TaN(10-10) (P-6m2)/spinel ZnRh2O4(100) interface
functional: r2SCAN+rVV10
shortest film–substrate distance: 1.84 angstrom
interface dipole barrier: 0.07 eV

CoSi2/Si(111) interface, with segregated Be
functional: DFT-r2SCAN
interface energy E_int: 0.73 J/m2

C15 PrMg2(100)/rutile RuO2(110) interface
functional: r2SCAN+rVV10
ideal work of separation: 4.05 J/m2
shortest film–substrate distance: 1.94 angstrom
junction contact potential: -2.42 eV

bilayer with PtSeS on top of Mo0.75W0.25Te2
functional: r2SCAN+rVV10 with HSE06 band edges
remark: this method failed a lab check: barrier for holes
Ev(Mo0.75W0.25Te2) - Ev(PtSeS): 1.569 eV

R3m BaTiO3(11-20) on I-42d AgGaS2(101)
functional: r2SCAN+rVV10
ideal work of separation: 0.80 J/m2
shortest film–substrate distance: 1.85 angstrom
interface dipole barrier: -1.09 eV

Pd(001)–β-gallia-structured Ga2O3(100) interface
functional: r2SCAN+rVV10
vertical distance across the interface: 2.26 angstrom

ZrGe2/InAlAs2(001) interface
functional: DFT-r2SCAN
interface energy E_int: -0.21 J/m2

crystalline Ti3Zr on amorphous Al2O3
functional: DFT-r2SCAN
remark: a learned potential made the glass
electrode work function (WF) after interface cleavage: 3.766 eV
work of separation W_sep without relaxation: 3.750 J/m2

Fm-3m CaSe(100) on I-42d CdGeAs2(100)
functional: r2SCAN+rVV10
ideal work of separation: 0.62 J/m2
shortest film–substrate distance: 2.66 angstrom
interface dipole barrier: -0.76 eV

Hf5Si3/Si(001) interface, with segregated Sb
functional: r2SCAN with HSE06 band edges
remark: this method failed its lab check
φBn: 0.30 eV
φBp: 0.82 eV

Cu(111) on SrO(110) (rock salt structure)
functional: r2SCAN+rVV10
vertical distance across the interface: 2.36 angstrom

Ni2Si on Si(001), with segregated Bi
functional: r2SCAN with HSE06 band edges
remark: this method failed its lab check
φBn: 0.48 eV
φBp: 0.64 eV

a-P0.8Ti0.2O2.4/4H-SiC interface
functional: r2SCAN with hybrid band edges
remark: a learned potential made the glass; this method failed a lab check: barrier for electrons
Ec(P0.8Ti0.2O2.4) - Ec(4H-SiC): 2.639 eV

zinc-blende AlSb(100)/chalcopyrite CuAlTe2(001) junction, fit 4
functional: r2SCAN+rVV10
remark: not checked against measurements
Ev(AlSb) - Ev(CuAlTe2): -0.31 eV
Ec(AlSb) - Ec(CuAlTe2): -0.61 eV

cubic InSb(110)/rhombohedral NaScO2(10-14) interface
functional: r2SCAN+rVV10
ideal work of separation: 0.39 J/m2
shortest film–substrate distance: 2.21 angstrom
interface dipole barrier: 1.27 eV

a-Al2O3 covered by Co3V
functional: DFT-r2SCAN
remark: a learned potential made the glass
electrode work function (WF) after interface cleavage: 4.203 eV
work of separation W_sep without relaxation: 1.922 J/m2

cubic CaO(100)/rhombohedral LiTaO3(11-20) interface
functional: r2SCAN+rVV10
ideal work of separation: 1.02 J/m2
shortest film–substrate distance: 1.85 angstrom
interface dipole barrier: -1.45 eV

bilayer with ZrNI on top of Mo0.75W0.25S2
functional: r2SCAN+rVV10 with HSE06 band edges
Ec(ZrNI) - Ec(Mo0.75W0.25S2): -0.153 eV

Fm-3m Ir2P(110) on Pm-3m CoGa(110)
functional: r2SCAN+rVV10
ideal work of separation: 4.00 J/m2
shortest film–substrate distance: 2.38 angstrom
junction contact potential: 0.14 eV

monoclinic Nb2Se(001)/cubic C(110) interface
functional: r2SCAN+rVV10
shortest film–substrate distance: 2.10 angstrom

bilayer with SnSe2 on top of antimonene
functional: r2SCAN+rVV10 with HSE06 band edges
remark: unreliable, as it has next to no gap
Ec(SnSe2) - Ec(antimonene): -1.122 eV

orthorhombic Mg2SiO4(100)/zircon-type HfSiO4(110) junction
functional: r2SCAN+rVV10 with HSE06 band edges
Ev(Mg2SiO4) - Ev(HfSiO4): 2.76 eV
Ec(Mg2SiO4) - Ec(HfSiO4): 2.25 eV

fcc Au(111)/trigonal La2O3(0001) interface
functional: r2SCAN+rVV10
shortest film–substrate distance: 2.40 angstrom
interface dipole barrier: 1.17 eV

Fe2CuGe2 on AlN(000-1)
functional: r2SCAN with HSE06 band edges
remark: this method failed its lab check
φBn: 2.79 eV
φBp: 2.82 eV

tetragonal ZnGeAs2(100)/cubic Si(100) junction, fit 2
functional: r2SCAN+rVV10
remark: this method missed its lab check
Ev(ZnGeAs2) - Ev(Si): 0.33 eV
Ec(ZnGeAs2) - Ec(Si): 0.18 eV

Rh/Si(001) interface
functional: r2SCAN with HSE06 band edges
φBn: 0.58 eV
φBp: 0.54 eV
experiment: Rh on Si: Schottky barrier for electrons 0.72 eV (300 K, n-type; average where reported values spread)

ferroelectric orthorhombic ZrO2(100)/monoclinic HfSe3(001) interface
functional: r2SCAN+rVV10
ideal work of separation: 0.36 J/m2
shortest film–substrate distance: 3.08 angstrom
interface dipole barrier: 0.76 eV

interface of CdS with Cd0.3125Mg0.6875S0.875Te0.125, pseudomorphic on InP(001)
functional: HSE06+SOC
Ec(Cd0.3125Mg0.6875S0.875Te0.125) - Ec(CdS): 0.822 eV
Ev(CdS) - Ev(Cd0.3125Mg0.6875S0.875Te0.125): -0.166 eV
calculated Eg(CdS): 2.092 eV
calculated Eg(Cd0.3125Mg0.6875S0.875Te0.125): 2.748 eV

orthorhombic LaOS(201)/tetragonal SrHCl(001) interface
functional: r2SCAN+rVV10
ideal work of separation: 0.53 J/m2
shortest film–substrate distance: 2.60 angstrom
interface dipole barrier: -0.38 eV

P63/mmc CrSb(0001) on R-3m Sb2Te3(0001)
functional: r2SCAN+rVV10
shortest film–substrate distance: 2.86 angstrom
interface dipole barrier: -1.08 eV

tetragonal AgLaOS(001)/tetragonal BaMoO4(001) interface
functional: r2SCAN+rVV10
ideal work of separation: 0.73 J/m2
shortest film–substrate distance: 2.32 angstrom
interface dipole barrier: 0.19 eV

B in place of Si at the interface of C54-TiSi2(111) on Si(001), 1.12×10¹⁴ per cm²
functional: DFT-r2SCAN
remark: another sort of site lies lower; a lone dopant may differ; an idealized interface; this method failed its lab check
ΔE(X_Si, bulk C54-TiSi2), referenced to the main interface site: 1.90 eV
E(interstitial, bulk C54-TiSi2) − E(main interface site): 1.01 eV